Simulation summary

Q: What does r²SCAN give for a P-on-Hf substitution (PHf) in monoclinic hafnium oxide (P21/c, No. 14) (in its lowest form at each charge) (remark: not checked against measurements)?
A: The trace of the relaxation volume tensor for q = -1, EF at the VBM is 7.3 Å3, the charge-state -1 relaxation volume, Fermi level pinned to the conduction band edge is 6.5 Å3, the strain derivative of the defect formation energy, dE_f/dε, for biaxial tension in the (001) plane, q = -1, EF at the VBM is -65 meV/% and the strain derivative of the defect formation energy under uniaxial tension along [100], charge state -1, Fermi level at the VBM is -116 meV/%.

Task: estimate the r2SCAN+rVV10 result for the reaction NH2* + aniline → NHPh* + NH3 (surface group's replacement) on Si(100)-(2×1) fully terminated by H–Si–Si–NH2 dimers, all oriented the same way along the row (1.18 nm² cell).
Answer: final-state Si–N bond length (new bond) 1.75 Å

Q: What does GGA-PBEsol give for polar orthorhombic (Pca2_1) ZrO2, La on 3.12% of cation sites, Ga on 3.12% of cation sites, compensating O vacancies on 1.56% of O sites (stress-free, one quasi-random Zr30LaGaO63 cell) (remark: not checked against measurements)?
A: The K_VRH is 186 GPa and the Hill-averaged shear modulus is 95 GPa.

Task: estimate the HSE result for H-decorated O vacancy near the interface of amorphous HfO2 on amorphous In2O3 (0.6 Å into the amorphous In2O3 from interface 1) (remark: one site in one model; the passivant doesn't stay bonded at the defect; this method missed its lab check).
Answer: isotropic hyperfine coupling constant A_iso of the 115In nucleus with the most spin density, charge state +2 2153.3 MHz

Task: estimate the CCSD(T)//ωB97X-D3(BJ) result for the electron-induced heterolytic cleavage CoCl2(PH3) → CoCl(PH3)⁺ + Cl⁻ in the gas phase (remark: not checked against measurements).
Answer: thermochemical threshold at 0 K 7.58 eV

Q: What does r2SCAN+rVV10//rev-vdW-DF2 give for the reaction (MeCp)* + O* → cyclo[C(CH2)CHCHCHCH]* + OH* on Rh(111) (remark: the same calculation in rev-vdW-DF2 missed its lab check; the barrier may be too low, as DFT didn't follow the whole path; the slab's lower magnetic state isn't used)?
A: The barrier height from the separately adsorbed reactants is 1.16 eV.

Q: What does PW6B95-D3(BJ)//ωB97X-D3(BJ) give for the abstraction reaction Al(CH3)2Cl + H → Al(CH3)2 + HCl in the gas phase?
A: The enthalpy change of the reaction at 298 K is 81.5 kJ/mol.

Q: What does PW6B95-D3(BJ)//ωB97X-D3(BJ) give for the abstraction reaction AlF3 + SiH3 → AlF2 + SiH3F in the gas phase (remark: the same calculation in ωB97M-V missed its lab check on activation energies; the saddle lies below the separated products)?
A: The activation enthalpy ΔH‡ at 298 K for the doublet pathway from isolated reactants is 0.2 kJ/mol.

Task: estimate the LAK result for YNi2P2 (I4/mmm, No. 139) (r2SCAN structure).
Answer: vF (Fermi-surface average) 5.67 ×10⁵ m/s

Q: What does transition-state theory on r2SCAN-D4//PBE0-D3(BJ) give for the gas-phase reaction P(OtBu)3 + NH3 → P(NH2)(OtBu)2 + tBuOH (remark: not checked against measurements; the barrier from the reactants' complex may be much higher)?
A: The common logarithm of the pseudo-unimolecular rate constant in s⁻¹ at 200 °C with the co-reactant at 100 Pa is -14.1, the common logarithm of the pseudo-unimolecular rate constant in s⁻¹ at 300 °C with the co-reactant at 100 Pa is -11.3 and the common logarithm of the pseudo-unimolecular rate constant in s⁻¹ at 400 °C with the co-reactant at 100 Pa is -9.3.

Q: What does HSE06 on r2SCAN geometries give for an O atom (bonded to 2 Ga and 1 Zn; 3.53 Å from the defect) at interstitial H (charge -1; as a hydroxyl; nearest metals Ga at 2.3 Å, Zn at 2.6 Å, Ga at 2.7 Å, Ga at 3.0 Å and In at 3.6 Å) in low-density amorphous InGaZnO4 (5.24 g/cm³) (remark: such values missed their lab check; a learned potential made the glass; metals trap two of the electrons, and in HSE06 such forms are almost never as stable as charge +1)?
A: The ¹⁷O NMR quadrupolar coupling parameter C_Q is 5.44 MHz.

Task: estimate the optB88-vdW//r2SCAN+rVV10 result for the reaction O-[C5H13O2Si]* + Mo(NtBu)2(NMe2)2 → O-Mo(NtBu)2(NMe2)* + [C5H13O2Si]NMe2 (Mo(NtBu)2(NMe2)2 = bis(tert-butylimido)bis(dimethylamido)molybdenum) at a full inhibitor layer of trimethoxy(propyl)silane (bound by Si(nPr)(OMe)3 + H* → SiC5H13O2* + CH4O; 2.8 per nm²), less one molecule per cell, on amorphous SiO2 with 4.1 OH/nm² (1.45 nm² cell) (remark: not checked against measurements; one patch of a glass that a learned potential made; the separated products may be too high; the slab has a lower form).
Answer: E(separated products) − E(separated reactants) 0.58 eV

Q: What does PBE0-D3(BJ) give for the gas-phase reaction AlCl3(NH2Me) → AlCl3 + MeNH2?
A: The Al-N bond distance to the departing ligand in the reactant complex is 1.986 Å, the sum of Wiberg-Mayer bond orders to the leaving ligand is 0.41, the relaxed force constant of the dissociating bond is 154 N/m, the Bader charge of the leaving ligand in the reactant is 0.04 e and the electronic dissociation energy to unrelaxed fragments is 218 kJ/mol.

Task: estimate the PBE0-D3(BJ) result for the gas-phase reaction Al(N(CH3)2)I2 → AlHI2 + CH3NCH2.
Answer: ν‡ (magnitude of the imaginary frequency) 570 1/cm, transition-state C–H bond length for the bond being broken 1.784 Å, transition-state Al–N bond length for the bond being broken 1.937 Å and TS Al···H distance (bond formation) 1.687 Å

Q: What does HSE06-D3(BJ)//r2SCAN+rVV10 give for the reaction MgCl* + F* → Mg vacancy + MgFCl(g) at a top Mg atom (originally bonded to 5 F) on MgF2(110) facet (1.58 nm² cell) (remark: not checked against measurements; a state may be metastable)?
A: The etch product desorption energy is 4.97 eV.

Q: What does a mean-field microkinetic model on r2SCAN+rVV10//rev-vdW-DF2 (worse than guessing on published processes) give for thermal ALD of molybdenum films on Mo(110) from MoO2Cl2, with CH3CH(CH3)OH as the second reactant (doses: 10 Pa for 2 s then 100 Pa for 10 s, with 5 s purges) (remark: this model missed its lab check; saturation is unsure, as dense layers rebuild the surface; no growth of Mo; that may be false, as this functional puts deposition too far uphill; not yet steady)?
A: The net number of Mo atoms deposited per unit area per cycle at 100 °C is 0.0056 atoms/nm².

Q: What does a collision-limit estimate on r2SCAN-D4//PBE0-D3(BJ) with Lindemann falloff give for the gas-phase reaction Rh(C2H4)2(acac) → Rh(C2H4)2 + acac (acac: acetylacetonate) (remark: not checked against measurements)?
A: The log10 of the upper-bound rate coefficient in s⁻¹ (300 °C, 100 Pa N2 buffer gas) is -12.7.

Q: What does PBEsol on r2SCAN geometries give for Al on Ga's site at the coherent twin boundary on (111) in GaSb (F-43m) (a rotation twin, charge 0) (remark: not checked against measurements)?
A: The segregation energy at the site closest to the fault plane (negative = bound) is -0.004 eV and the ΔE_seg (most favorable site near the fault, negative = segregation favored) is -0.010 eV.

Task: estimate the B3LYP-D4/C-PCM with no outer waters result for [ReO3(H3SiO4)(H2O)2] dissolved in water (distorted octahedral, singlet, ligand bound by 1 O, protonated at O ×3; ligand, in any protonation state: silicate).
Answer: Re–ligand bond length (O donor) 1.957 Å, shortest bond length from Re to oxo 1.715 Å, longest bond length from Re to oxo 1.729 Å, minimum Re–O(H2O) bond distance 2.317 Å and max. rhenium–water bond length r(Re–Ow) 2.322 Å

Q: What does RPBE + Boltzmann transport give for LiIr (P-6m2) (remark: the same calculation in r2SCAN missed its lab check)?
A: The a-axis phonon-limited resistivity at 673 K is 16.3 μΩ cm, the electron-phonon resistivity at 673 K along [001] is 3730 μΩ cm and the direction-averaged phonon-limited resistivity at 673 K is 24.4 μΩ cm.

Q: What does PBE0-D3(BJ) give for gaseous [AlH2Me]2?
A: The molecular dipole moment is 0.01 D, the ε_HOMO is -8.07 eV, the calculated E_LUMO − E_HOMO is 7.52 eV, the E_ZPVE is 267.2 kJ/mol, the standard absolute molar entropy, 298 K is 366 J/(mol K) and the calculated harmonic wavenumber of the strongest IR absorption band is 1462 1/cm.

Q: What does optB88-vdW//r2SCAN+rVV10 give for the reaction F* + HfCl4 → Cl* + HfFCl3 on fluorine-functionalized amorphous Al2O3 at a coverage of 7.2 F/nm² (1.11 nm² cell) (remark: r2SCAN+rVV10 missed its lab check on barriers; a higher saddle may lie on the way; a lower path may exist; one patch of a glass that a learned potential made; other bonds change too; the saddle may be that of another motion; the slab has a lower form)?
A: The transition-state energy relative to the separated reactants is -0.71 eV.

Task: estimate the r2SCAN+rVV10//rev-vdW-DF2 result for the reaction cyclo[C(CH2CH3)(Si)CHCHCHCH]* → (EtCp)* + Si* on Ru/Si-terminated CsCl-type RuSi(110) (remark: not checked against measurements).
Answer: energy change of the surface reaction, each species adsorbed on its own 0.19 eV

Q: What does rev-vdW-DF2//r2SCAN+rVV10 give for the reaction Sn(acac)4* → Sn vacancy + Sn(acac)4(g) at a top Sn atom (originally bonded to 6 F) on SnF4(001) facet (1.65 nm² cell) (remark: not checked against measurements; a state is an ion pair, not a neutral adsorbed molecule; a state may be metastable; crowded by its periodic images)?
A: The etch product desorption energy is 3.56 eV.

Task: estimate the HSE result for interstitial H in amorphous In-Ga-Zn oxide (In:Ga:Zn = 10:1:1) (mean over sites) (remark: a learned potential made the glass; not checked against measurements; leaves out levels buried in the valence band, so may be too shallow; some of its traps are shallow in r2SCAN, and may ionise in a larger cell).
Answer: filled Kohn-Sham defect level relative to the conduction band minimum (charge -1, as a hydroxyl beside two trapped electrons) -0.55 eV

Q: What does r2SCAN+rVV10 give for the reaction O-H* + AlMe2Cl → O-AlMeCl* + CH4 (first ligand exchange) on amorphous Ta2O5 with 4.7 OH/nm² (1.27 nm² cell) (remark: one patch of a glass that a learned potential made)?
A: The transition-state interatomic distance of the H–C bond made in the reaction is 1.43 Å, the transition-state interatomic distance of the Al–O bond made in the reaction is 1.81 Å, the d(O–H) at the TS (bond cleaved) is 1.22 Å, the d(Al–C) at the TS (bond cleaved) is 2.09 Å and the lower-bound estimate of the transition structure's imaginary frequency is 1012 1/cm.

Task: estimate the detailed balance with unit sticking on r2SCAN+rVV10//rev-vdW-DF2 result for CH2CHCCH adsorbed on Si-terminated PtSi(011) (axes b < a < c) (remark: the same calculation in rev-vdW-DF2 missed its lab check on binding energies).
Answer: log10(k_des/s⁻¹) at 200 °C -16.0, log10(k_des/s⁻¹) at 300 °C -9.9 and log10(k_des/s⁻¹) at 400 °C -5.7

Task: estimate the r²SCAN result for S on the Si site at the (113) twin boundary in C54 TiSi2 (substituting for Si 1.8 Å from the boundary plane, one solute atom per 0.72 nm², with a the shortest axis and c the longest) (remark: not checked against measurements).
Answer: ΔE_seg from a substitutional site in bulk TiSi2 (negative = attractive) -0.12 eV

Q: What does rev-vdW-DF2//r2SCAN+rVV10 give for the reaction [C4H9O3P]H* + Hf(NMe2)4 → [C4H9O3P]Hf(NMe2)3* + HNMe2 (Hf(NMe2)4 = tetrakis(dimethylamido)hafnium) at a full inhibitor layer of butylphosphonic acid (bound by BuPO3H2 → PC4H10O3* + ½ H2; 5.4 per nm²) on pristine Cu(111) (1.48 nm² cell) (remark: not checked against measurements; from a constrained structure, not a true saddle)?
A: The transition-state energy relative to the separated reactants is 2.36 eV and the reaction barrier from the adsorbed state is 2.85 eV.

Q: What does r2SCAN on HSE06 geometries give for a F-on-O substitution paired with the Zn vacancy (FO–VZn) in wurtzite zinc oxide (charge +1, spin 1, about Cs symmetry, nucleus: O with 3 Zn at 2.00 to 2.02 Å, with the most spin, mean of 2 alike) (remark: in a test radical the isotropic part was over 25% off the all-electron value)?
A: The isotropic part of the ¹⁷O hyperfine tensor is -34.3 MHz and the axial component of the ¹⁷O hyperfine tensor, (A∥ − A_iso)/2 is -41.1 MHz.

Q: What does HSE06 ΔSCF on r2SCAN+rVV10 geometries give for a surface Ga atom (bonded to 3 O, and to C of the adsorbate; 0.1 Å below the adsorbate-free surface's top heavy atom) beside reacted hexafluoroacetylacetone (enol) (split into C5HF6O2 (on Ga and O) and H (on O)) on bare (010) β-Ga2O3 (coverage 0.73 per nm²) (remark: its lab check passed, but had no case like this; the surface is metastable, as it has a lower form; other products may be lower)?
A: The Ga 2p3/2 chemical shift referenced to the substrate's own Ga 2p3/2 line is 0.29 eV.

Task: estimate the r2SCAN+rVV10 result for Ni-doped tetragonal (P42/nmc) HfO2 with Ni on 3.12% of cation sites and compensating vacancies on 1.56% of O sites (stress-free, one quasi-random Hf31NiO63 cell) (remark: not checked against measurements; the tetragonal cell is distorted, and is tetragonal only on average; the cell is held, and may deform if free; the atoms moved further after the cell was relaxed, which leaves some stress).
Answer: orientationally averaged ε∞ 4.74